First-principles data

At the hybrid DFT (HSE06) level, the Cr_Te defect in paratellurite (TeO2) (remark: less sure for a partly filled d or f shell; the host's gap may be too narrow; this method missed its lab check) shows a transition level above valence band (+2/+1) of 0.62 eV, a transition level below conduction band (+2/+1) of 3.59 eV, a transition level above valence band (+1/0) of 0.96 eV, a transition level below conduction band (+1/0) of 3.24 eV, a transition level above valence band (0/-1) of 1.30 eV and a transition level below conduction band (0/-1) of 2.91 eV.
According to dielectric-dependent range-separated hybrid r2SCAN, single Au adatom on a freestanding 1T-SnS2 monolayer (remark: such values missed their lab check) has a transition level above valence band (+1/0) of 2.37 eV, a transition level below conduction band (+1/0) of 1.22 eV and a transition level relative to the vacuum level (+1/0) of -5.66 eV.
At the G0W0 from r2SCAN + r2SCAN relaxation energies level, the Sc_Al defect in corundum (Al2O3) (remark: less sure for a partly filled d or f shell; the host's gap may be too narrow; a doubtful quasiparticle; not converged with the cell's size; not checked against measurements) shows a transition level above valence band (0/-1) of 8.44 eV.
At the DD-RSH-CAM level, the Ti_Mo defect in 2H-MoSe2 (No. 194) (remark: less sure for a partly filled d or f shell; a lower state may be missing; this method missed its lab check) shows a transition level above valence band (0/-1) of 0.26 eV and a transition level below conduction band (0/-1) of 1.13 eV.
According to DFT (r2SCAN), the Ge_i defect in Ge (net spin 0 μB at charge +2 and 1 μB at charge +1) (remark: one charge is never the lowest (negative U); one charge would lose its carrier to a band; this method missed its lab check) has a transition level above valence band (+2/+1) of 0.51 eV and a transition level below conduction band (+2/+1) of -0.07 eV.
At the G0W0 from r2SCAN + r2SCAN relaxation energies level, Re on Hf's site in HfO2 (Pca21) (remark: spin-orbit coupling matters here, and is left out; less sure for a partly filled d or f shell; a charge may not be stable; the host's gap may be too narrow; not converged with the cell's size; not checked against measurements) shows a transition level above valence band (-2/-3) of 4.96 eV.
At the hybrid DFT (HSE06) level, substitutional SH on the Te site in a freestanding 2H-MoTe2 monolayer (remark: such values missed their lab check) shows a transition level above valence band (+1/0) of 0.81 eV, a transition level below conduction band (+1/0) of 0.76 eV, a transition level relative to the vacuum level (+1/0) of -4.41 eV, a transition level above valence band (0/-1) of 1.34 eV, a transition level below conduction band (0/-1) of 0.23 eV and a transition level relative to the vacuum level (0/-1) of -3.88 eV.
According to hybrid DFT (HSE06), a substitutional nitrogen impurity (N_O) in low-density (5.24 g cm⁻³) amorphous InGaZnO4 (at an O site originally bonded to Ga at 1.82 Å, Zn at 1.90 Å, In at 2.11 Å) (remark: a learned potential made the glass; not checked against measurements, and a related check on crystals missed; one site in one model; includes a lasting rearrangement of the glass) has a transition level above valence band (+1/-1) of 1.44 eV.
According to DFT (r2SCAN), Tc on Si's site in beta-Si3N4 (P63/m) (in its lowest form at each charge) (remark: not checked against measurements) has a transition level above valence band (+1/0) of 1.30 eV, a pressure coefficient of the transition level's height above the valence band (+1/0) of 5 meV/GPa and a pressure coefficient of the transition level's depth below the conduction band (+1/0) of 9 meV/GPa.
At the HSEsol level, the Ag_Si defect in low quartz (SiO2) (in its lowest form at each charge) (remark: not checked against measurements) shows a transition level above valence band (-1/-2) of 4.70 eV.
At the r2SCAN with HSE06 band edges + a hydrogenic model with r2SCAN's band mass level, the Si_i defect in argutite (GeO2) (remark: a lower state may be missing; the host's gap may be too narrow) shows a transition level above valence band (+1/0) of 3.73 eV and a transition level below conduction band (+1/0) of 0.02 eV.
At the HSE06 on r2SCAN geometries level, an additional nickel atom in the amorphous CaMgSi2O6 matrix (mean over cells' lowest sites) (remark: not checked against measurements; a learned potential made the glass; an electronic state is unsure; inside a band) shows a transition level above valence band (+3/+2) of -0.52 eV.